Computed values

compound	symmetry	case	expt.	functional	remark	average electron effective mass [mₑ]
rocksalt SrS	Fm-3m	+3.6% isotropic strain within the (001) plane	-	LDA	doubtful	0.42
tetragonal Cu1 K1 Na2 O2	I4mm	under 4 GPa	-	r2SCAN	-	0.95
beta-cristobalite SiO2	I-42d	ε_[001] = +2%, uniaxial	SiO2 (amorphous): electron mass = 0.5 m_e (film, tunnelling effective mass, thermally grown thin oxide, Fowler-Nordheim tunnelling)	WC	-	0.56
zinc-blende CdTe	F-43m	at 4 GPa	CdTe (F-43m) at ambient pressure: electron mass = 0.096 m_e (298 K, density-of-states)	PBE	-	0.07
cuprite (Cu2O)	-	-0.5% isotropic strain within the (001) plane	unstrained Cu2O (cuprite, Pn-3m): electron mass = 0.99 m_e (polaron mass, uncorrected)	WC	-	0.94
GaAl2N3	I4/mmm	+3% uniaxial strain along [100], other dimensions held	-	PBE	doubtful	0.35
rhombohedral Mg1 Se2 Zn1	R-3m	-	-	GLLB-SC	-	0.25
zincblende BN	-	-	-	RPBE	-	0.39
tetragonal B2 N1 P1	I-42d	+1% isotropic strain within the (110) plane	-	GFN1-xTB (tight binding)	-	0.70
MgZn2O3	I-4m2	+3% uniaxial strain along [001]	-	PBE+D3(BJ)	-	0.23
TiRuAl2	F-43m	-	-	PBEsol	-	0.42
trigonal C2 Hf1 Si1	P3m1	-	-	PBEsol	-	0.34